Simulation summary

When rock-salt ScN in Fm-3m is calculated with PBEsol, the DOS within ~0.2 eV of E$_F$ is 0.029 states/eV per atom, the G$_{VRH}$ is 169.3 GPa, the polycrystalline Young's modulus (Hill) is 402.7 GPa, the c$_{11}$ is 437.6 GPa, the c$_{12}$ is 105.0 GPa and the c$_{44}$ is 171.4 GPa. We ran r2SCAN on HfZrSiGe in Pm and found that its DOS within ~0.2 eV of E$_F$ is 0.256 states/eV per atom. We ran r2SCAN on Mo$_5$Ru$_3$ in C2/m, no. 12 and found that its DOS within ~0.2 eV of E$_F$ is 0.941 states/eV per atom. When In3AlN2As2 in Cmm2 is calculated with r2SCAN, the DOS within ~0.2 eV of E$_F$ is 0.120 states/eV per atom. We ran PBEsol on SrCd2Ge2 in I4/mmm (on the lattice of SrZn2Ge2) and found that its DOS within ~0.2 eV of E$_F$ is 0.320 states/eV per atom. When TiNbCN in P4/mmm is calculated with PBEsol, the DOS within ~0.2 eV of E$_F$ is 0.372 states/eV per atom and the average electron speed at the Fermi level is 7.443 10⁵ m/s. When AlFe2Si in Fm-3m is calculated with LDA, the DOS within ~0.2 eV of E$_F$ is 0.735 states/eV per atom and the average electron speed at the Fermi level is 3.360 10⁵ m/s. We ran PBE on Ta2TiN3 in P-6 and found that its DOS within ~0.2 eV of E$_F$ is 0.248 states/eV per atom. When ZrWSi2 in Pmmm (at 9 GPa) is calculated with r²SCAN+rVV10, the DOS within ~0.2 eV of E$_F$ is 0.508 states/eV per atom and the average electron speed at the Fermi level is 5.825 10⁵ m/s. We ran LDA on BiVSe4 in P-6m2 (+1.5% biaxial strain in the (0001) plane) and found that its DOS within ~0.2 eV of E$_F$ is 0.737 states/eV per atom, its degree of spin polarisation around E$_F$ is -26.16 % and its maximum site-projected spin moment is 0.761 μB. When S$_4$Zr$_3$ in Cmmm, no. 65 is calculated with PBE, the DOS within ~0.2 eV of E$_F$ is 0.501 states/eV per atom. We ran PBE on LaZn in Pm-3m, no. 221 (lattice fixed to that of YZn) and found that its DOS within ~0.2 eV of E$_F$ is 0.936 states/eV per atom, its average electron speed at the Fermi level is 4.791 10⁵ m/s, its G$_{VRH}$ is 29.73 GPa, its polycrystalline Young's modulus (Hill) is 79.54 GPa, its c$_{11}$ is 98.52 GPa and its c$_{12}$ is 73.31 GPa. We ran r2SCAN on breithauptite (NiSb) (uniaxial strain ε = +2% along [0001]) and found that its DOS within ~0.2 eV of E$_F$ is 0.435 states/eV per atom, its average electron speed at the Fermi level is 6.803 10⁵ m/s, its E$_{strain}$ is 2.792 meV per atom and its tension-positive uniaxial stress is 2.850 GPa. When BiSbTe$_3$ in Cm, no. 8 (at 2 gigapascals) is calculated with PBE+D3(BJ) (remark: doubtful), the DOS within ~0.2 eV of E$_F$ is 0.092 states/eV per atom. We ran SCAN on MnOsTi$_2$ in Fm-3m, no. 225 (at 3 gigapascals) and found that its DOS within ~0.2 eV of E$_F$ is 0.518 states/eV per atom, its average electron speed at the Fermi level is 5.108 10⁵ m/s, its degree of spin polarisation around E$_F$ is -53.11 % and its maximum site-projected spin moment is 0.931 μB. We ran LDA (VWN) on Cs$_2$H$_6$InTi in Fm-3m, no. 225 and found that its DOS within ~0.2 eV of E$_F$ is 0.631 states/eV per atom, its degree of spin polarisation around E$_F$ is 99.71 % and its maximum site-projected spin moment is 0.755 μB. When AuInLiSn in F-43m, no. 216 is calculated with PBEsol, the DOS within ~0.2 eV of E$_F$ is 0.449 states/eV per atom and the average electron speed at the Fermi level is 8.716 10⁵ m/s. When HAsTe3 in R-3 (at 2 GPa) is calculated with PBE+D4, the DOS within ~0.2 eV of E$_F$ is 0.444 states/eV per atom. We ran revTPSS on CuNb$_2$Ru in P4/mmm, no. 123 and found that its DOS within ~0.2 eV of E$_F$ is 0.803 states/eV per atom and its average electron speed at the Fermi level is 3.100 10⁵ m/s. We ran PBE on TaTiSiGe in Pmm2 (on the lattice of ZrTiSiGe) and found that its DOS within ~0.2 eV of E$_F$ is 0.538 states/eV per atom. When AlB$_3$P$_4$ in Imm2, no. 44 is calculated with LDA (remark: doubtful), the DOS within ~0.2 eV of E$_F$ is 0.040 states/eV per atom. When HfN$_2$Ti in P-6m2, no. 187 is calculated with revPBE, the DOS within ~0.2 eV of E$_F$ is 0.283 states/eV per atom. When Se$_4$SnV in P-3m1, no. 164 (under +2.4% shear between [1-100] and [0001]) is calculated with PBE+D3(BJ), the DOS within ~0.2 eV of E$_F$ is 0.441 states/eV per atom, the degree of spin polarisation around E$_F$ is 69.71 %, the maximum site-projected spin moment is 1.330 μB, the E$_{strain}$ is 0.464 meV per atom and the shearing stress is 0.265 GPa. When CuGaNiPd in F-43m, no. 216 (at 2.5 gigapascals) is calculated with LDA, the DOS within ~0.2 eV of E$_F$ is 0.499 states/eV per atom and the average electron speed at the Fermi level is 5.841 10⁵ m/s. When AlAu in Cmmm, no. 65 is calculated with AM05, the DOS within ~0.2 eV of E$_F$ is 0.216 states/eV per atom and the average electron speed at the Fermi level is 12.93 10⁵ m/s. We ran r2SCAN on Co$_3$Mn$_3$Sn$_2$ in Amm2, no. 38 and found that its DOS within ~0.2 eV of E$_F$ is 0.550 states/eV per atom, its degree of spin polarisation around E$_F$ is -33.54 % and its maximum site-projected spin moment is 3.660 μB. When C$_2$GeSi$_3$ in P3m1, no. 156 (at 2 gigapascals) is calculated with PBEsol, the DOS within ~0.2 eV of E$_F$ is 0.248 states/eV per atom. We ran LDA on BiFIn$_2$ in P4/nmm, no. 129 (-2.4% (001) biaxial strain, out-of-plane dimension fixed) and found that its DOS within ~0.2 eV of E$_F$ is 0.263 states/eV per atom, its E$_{strain}$ is 7.361 meV per atom and its avg. in-plane stress (+ = tension) is -2.035 GPa. We ran PBEsol on TiBi$_{2}$AlO$_{6}$ in R$\bar{3}$ ((0001) biaxial strain, ε$_{∥}$ = +2.4%, ε$_{⊥}$ = 0) and found that its DOS within ~0.2 eV of E$_F$ is 0.296 states/eV per atom, its E$_{strain}$ is 16.39 meV per atom and its avg. in-plane stress (+ = tension) is 9.003 GPa. We ran PBE on NbN in Fm-3m (remark: doubtful) and found that its DOS within ~0.2 eV of E$_F$ is 0.457 states/eV per atom. We ran vdW-DF-cx on PbAl2SnO6 in P-3m1 and found that its DOS within ~0.2 eV of E$_F$ is 0.114 states/eV per atom. When ThCu2 in P6/mmm is calculated with PBEsol, the DOS within ~0.2 eV of E$_F$ is 0.687 states/eV per atom, the average electron speed at the Fermi level is 4.190 10⁵ m/s, the G$_{VRH}$ is 37.53 GPa, the polycrystalline Young's modulus (Hill) is 100.8 GPa, the c$_{11}$ is 178.2 GPa and the c$_{12}$ is 94.96 GPa.